SiH3(NMe2) adsorbed on β-Si3N4(0001) with 6.0 NH2 and 6.0 NH per nm², not dissociated, surface concentration 0.67E14 cm-2
functional: r²SCAN+rVV10
d_min(H···N) for N-H···N hydrogen bonds donated by the surface: 2.20 Å
largest Δr(Si–H) upon adsorption: 0.011 Å

a-HfO2 (6.7 OH/nm²), reaction O-H* + TiCl4 → O-TiCl3* + HCl, 1.19 nm² surface unit cell
functional: rev-vdW-DF2//r²SCAN+rVV10
remark: r2SCAN+rVV10 missed its lab check on barriers; one patch of a glass that a learned potential made
saddle-point energy relative to the isolated reactants: -1.00 eV

YAl in #63, disorder due to antisite defects, LRO parameter 0.00, ordered = 1, random = 0
functional: GGA-PBEsol
remark: even the perfect host changes shape in PBEsol, so it may not keep this structure; the lattice partly rebuilt itself on relaxing; a cell changed shape, which a film might not allow
N(E_F): 0.85 states/(eV atom)
excess energy per atom over the defect-free crystal: 0.128 eV atom⁻¹

fluorinated β-Ga2O3(010), with 11.6 F per nm², ligand transfer F* + SiCl4 → Cl* + SiFCl3, which hands Cl to a top Ga atom (originally bonded to 3 F and 2 O), 1.37 nm² cell
functional: r²SCAN+rVV10
remark: not checked against measurements; the ligand ends on another atom; the surface is metastable, as it has a lower form
ΔE_rxn (separated reactants → separated products): -0.87 eV

am-InGaZnO4, Ga atom (bonded to 5 O at 1.86 to 2.14 Å), pristine, quenched model 7
functional: r²SCAN
remark: such values missed their lab check; a learned potential made the glass
⁷¹Ga quadrupolar coupling constant C_Q: 19.4 MHz
EFG asymmetry parameter η: 0.14

zinc-blende GeSi in #216, Cu in an interstitial position
functional: r²SCAN with HSE06 band edges
remark: a lower state may be missing; less sure for a partly filled d or f shell; may be too deep; only probably shallow
charge-state transition level (0/+1) referenced to the VBM: 0.90 eV
charge-state transition level (0/+1) under the CBM: 0.19 eV

gas-phase reaction Se(OtBu)2 + NH3 → Se(NH2)(OtBu) + tBuOH
functional: r²SCAN-D4//ωB97M-V
remark: not checked against measurements; the barrier from the reactants' complex may be much higher
ΔH‡ (298 K), one step, relative to separated reactants: 131.3 kJ mol⁻¹

Si–Si bond cleavage by water in the presence of aqueous F⁻ in the Si model cluster SiH(SiH3)2-SiH3, 3 extra explicit H2O, [etchant] = 1 M, associative pathway
functional: ωB97M-V/C-PCM//B3LYP-D4
remark: this method missed its lab check
relative free energy of the product complex (PC) at 25 °C, with the sum of the isolated reactants set to zero: -26.9 kJ mol⁻¹

the gas-phase reaction InH2(CF3) → InH(CF3) + H
functional: a collision-limit estimate on PBE0-D3(BJ)
remark: not checked against measurements
upper limit of log10 k∞ (k∞ in s⁻¹) at 200 °C: -14.9
upper limit of log10 k∞ (k∞ in s⁻¹) at 300 °C: -9.4
upper limit of log10 k∞ (k∞ in s⁻¹) at 400 °C: -5.6

bare rutile SnO2(110), ordered monolayer of the thiol C8H18S (R-SH → RS* + H*, R = octyl, H* on a surface anion), packing density 4.66 molecules/nm², 2 per supercell
functional: optB88-vdW on rev-vdW-DF2 geometries
remark: not checked against measurements; sensitive to the slab's thickness; the slab's gap closes, so charge may pass between its sides
grafting energy per molecule from the vapour onto the ungrafted surface (favourable when negative): -2.14 eV

rocksalt-structured GaN with 8.33% of its cation sites taken by Mg and 8.33% by Hf, fully relaxed, single Ga40Mg4Hf4N48 SQS
functional: r²SCAN
remark: not checked against measurements
unit-cell dimension a: 4.267 Å

InAs, Cu in an interstitial position, defect charge +1, carrier-phonon scattering not included
functional: PBEsol (partly with r²SCAN force constants) + T-matrix and Boltzmann transport
remark: the same calculation in r2SCAN missed its lab check on dopants that give free carriers; the defect's scattering is probably a little low; the host's gap nearly or wholly closes in this functional
defect density required to reduce the lattice thermal conductivity by 10% at 300 K: 1.2e+19 cm^-3
defect density required to reduce the lattice thermal conductivity by 50% at 300 K: 2.5e+20 cm^-3

formation of RhCl(PF3)* and PF3* from RhCl(PF3)2* on rhodium (111) precovered with NH at an areal density of 5.7 × 10¹⁴ cm⁻², 1.57 nm² surface supercell
functional: harmonic transition-state theory on rev-vdW-DF2
remark: this method missed its lab check on clean surfaces' barriers; the barrier may be too high, as the path starts above the reactants' lowest state; an earlier saddle may be higher; may be too fast, as any rise to the separated fragments isn't counted
log10 k_f(200 °C) in s⁻¹: 5.2
log10 k_f(300 °C) in s⁻¹: 6.4
log10 k_f(400 °C) in s⁻¹: 7.2
base-10 logarithm of the reaction probability per incident gas molecule at 300 °C, if not blocked by the layer: 0.0

unmodified molybdenum (110), ordered monolayer of the phosphonic acid C6H7O3P (R-PO(OH)2 → RPO3H* + ½ H2, R = phenyl), packing density 4.09 molecules/nm², 2 per supercell
functional: optB88-vdW on rev-vdW-DF2 geometries
remark: this kind of calculation missed its lab check; such changes were mostly too negative; noisy by about 0.05 eV
work-function modification Δϕ due to the coating: -2.64 eV

gas-phase reaction Al(N(CH3)2)2F → Al(N(CH3)2)(CH3N)F + CH3
functional: a collision-limit estimate on CCSD(T)//PBE0-D3(BJ) with Lindemann falloff
remark: not checked against measurements
log10(k_max / s⁻¹) at 300 °C in 100 Pa N2, with k_max an upper bound on the rate constant: -13.4

gas-phase reaction CH3CH(CH3)NH2 → CH3CHCH3 + NH2
functional: optB88-vdW//PBE0-D3(BJ)
remark: not checked against measurements
enthalpy of reaction at 298 K: 342.0 kJ mol⁻¹

the aqueous cleavage of the Si-C bond of Si(OH)3-CH2CH2SiH3 (a cluster model of SiC or SiCO) by water, 3 further explicit waters, in pure water, direct path with no adduct
functional: ωB97M-V/SMD//B3LYP-D4
remark: this method missed its lab check
ΔG of the reactant complex vs. separated reactants (25 °C): 15.7 kJ mol⁻¹
Gibbs energy of the transition state relative to the separated reactants (Si-O forms, Si-C breaks and 4 H transfers, 25 °C): 200.6 kJ/mol
relative free energy of the product complex (PC) at 25 °C, with the sum of the isolated reactants set to zero: -79.3 kJ mol⁻¹

ScF3(100) at its fivefold site, reaction Sc* + 3 F* + 2 PMe3(g) → Sc vacancy + ScF3(PMe3)2(g) at a top Sc atom (originally bonded to 5 F), surface unit cell of 1.62 nm²
functional: RPBE//r²SCAN+rVV10
remark: not checked against measurements; the vacancy's form may be peculiar to r2SCAN+rVV10
total reaction energy per atom removed: 3.09 eV

interstitial fluorine in amorphous indium gallium zinc oxide (In:Ga:Zn = 2:3:1), site of a twofold-coordinated fluoride anion at charge -1, F–Ga and F–In distances of 2.08 and 2.12 Å respectively, Fermi energy at the conduction band edge, with respect to ½F2
functional: r²SCAN
remark: a learned potential made the glass; not checked against measurements; one site in one model
ΔE_f (charge -1): -3.47 eV

Cu (100) surface, no adsorbates, etch step CH3Cl(g) → CH3 (on 2 Cu) + Cl (on 4 Cu) (CH3Cl breaking its C-Cl bond), surface unit cell of 1.01 nm²
functional: RPBE//r²SCAN+rVV10
remark: not checked against measurements
energy barrier from the adsorbed state: 0.71 eV
ΔE_TS (relative to the separated reactants): 0.91 eV
reverse activation barrier, E_a,rev: 1.43 eV
overall activation barrier (maximum energy increase from any state to a subsequent one): 0.91 eV

a Si dangling bond (backed by three Si) near the interface of Al2O3 on Si(001), 0.9 Å into the Si from interface 1, the upper (001) face of Si against Al2O3, total charge 0, reaction: Si• + HF → Si-F + H
functional: HISS + transition-state theory with a kT/h prefactor
remark: one path at one site in one model; the released atom ends up bonded, not free; more than one step, with one saddle converged; not checked against measurements
log10 k_−1 (k_−1 in s⁻¹, reverse step, ZPE-corrected) at 125 °C: 6.4
log10 k_−1 (k_−1 in s⁻¹, reverse step, ZPE-corrected) at 400 °C: 9.3

wurtzite GaN in P63mc, vacancy of Ga next to interstitial F, charge +1, spin 3/2, about C3v symmetry, nucleus: F with 1 N at 1.46 Å, part of the defect, 2.58 Å from the atom with the most spin
functional: r²SCAN on HSE06 geometries
remark: a state with opposed spins is lower; the ground state is unsure
spin density integrated over the atom's Voronoi cell: 0.072 electrons

clean Si(001)-2×1, strained by −1.5% in its plane, reaction SiH4(g) → SiH3* + H* (dissociative adsorption) at the two atoms of one dimer (bare Si and bare Si), 2.29 nm² cell
functional: r²SCAN+rVV10
length of the newly formed Si-Si bond in the product: 2.34 Å
interatomic distance of the newly created H-Si bond in the reaction product: 1.49 Å

hexagonal BN, C substituting for N
functional: r²SCAN+rVV10 with HSE06 band edges
remark: such peaks were too low in GaN; this method missed its lab check on levels
vertical emission energy for radiative electron capture by the 0 state: 2.61 eV

gaseous MoF3Cl, name: chlorotrifluoromolybdenum
functional: CCSD(T)//ωB97X-D3(BJ)
remark: not checked against measurements
adiabatic ionisation energy: 9.32 eV
EA (vertical): 1.13 eV
AEA: 2.57 eV
vertical detachment energy (VDE) of the anion: 3.98 eV

bare TiN(100), Mo atom (bonded to 5 Cl, and to N of the surface) of intact adsorbed MoCl5, coverage 0.86 per nm²
functional: PBEsol ΔSCF on r²SCAN+rVV10 geometries
remark: not checked against measurements; may be in another magnetic state; less sure for a transition metal in a compound
Mo 3d5/2 binding energy plus the adsorbate-free surface's work function minus the 3d5/2 binding energy of Mo bonded to 6 C in gaseous molybdenum hexacarbonyl: -3.55 eV

the first intermediate in the aqueous cleavage of the Si-O bond of Si(OH)3-OH by NH3, 3 further explicit waters, etchant at 1 mol/L, associative path; at this point: adduct
functional: ωB97M-V/SMD//B3LYP-D4
Wiberg bond index (WBI) for the Si-O bond to the departing group: 0.59
central Si atomic charge (IAO): 1.86 e
IAO charge q(O) of the leaving atom: -0.90 e
Wiberg bond order (WBO) of the new silicon–nitrogen bond: 0.40

CuAu-I ordered InGaAs2 in P-4m2, vacancy of Ga next to interstitial H, an ordered alloy, in its lowest form at each charge
functional: r²SCAN
remark: not checked against measurements
P_min (q = -2, E_F at VBM), lowest principal value of the elastic dipole tensor P_ij (P > 0 for expansion): -3.8 eV
P_2 (principal elastic dipole components ordered P_1 ≤ P_2 ≤ P_3, positive = expansive), q = -2, E_F = E_VBM: -3.2 eV
maximum eigenvalue of the elastic dipole tensor P_ij for q = -2 and E_F = E_VBM (positive = expansive): -0.5 eV

non-crystalline In-Ga oxide of metal composition In:Ga = 1:5, O atom (bonded to 1 In and 2 Ga; 2.74 Å from the defect) at interstitial H (charge -1; as H on metal; nearest metals Ga at 1.6 Å, Ga at 2.6 Å, Ga at 3.1 Å, Ga at 3.2 Å and Ga at 3.3 Å)
functional: r²SCAN
remark: such values missed their lab check; a learned potential made the glass; usually not the lowest form at this charge
¹⁷O C_Q: 4.47 MHz
EFG asymmetry parameter η: 0.12

electron-induced dipolar dissociation of gaseous IrCl(OH) into IrCl⁺ and OH⁻
functional: PBE0-D3(BJ)//ωB97X-D3(BJ)
remark: not checked against measurements
thermochemical threshold at 0 K: 11.19 eV

Cl replacing Mo at the coincidence heterointerface of the tetragonal polymorph of MoSi2, (110) face, and the Ti-terminated (111) face of TiN, A = 0.71 nm² per solute, coincidence lattice of 4:9 surface meshes, azimuthal rotation 0.1°, TiN strained by 0.9% and 0.6%
functional: GGA-PBEsol
remark: the same calculation in r2SCAN missed its lab check; an idealized interface, with no sites tried inside the TiN; the conductor would break within itself first
Rice-Wang change in cleavage work per impurity atom (negative when embrittling), impurity left on the MoSi2 side of the cleaved interface: -3.20 eV

0°-aligned PtSe2-on-HfS2 heterobilayer in the AbC AbC registry, anion positions in capital letters, lowest plane first, strained to remove the lattice mismatch
functional: optB86b-vdW
remark: not checked against measurements
absolute VBM position (referenced to the vacuum above): -5.717 eV
CB edge position vs. top vacuum level: -5.291 eV